Calculated properties

lutetium oxychloride (R-3m) by HSE06 => computed band gap 6.1 eV
potassium copper gold chloride K2CuAuCl6 (I4/mmm) by HSE06 => computed band gap 0.5 eV
NaH2P3O6F6 (C2/c) by PBE0 => computed band gap 8.4 eV
Be4Cl3F5 (P1) by HSE06 => computed band gap 8.0 eV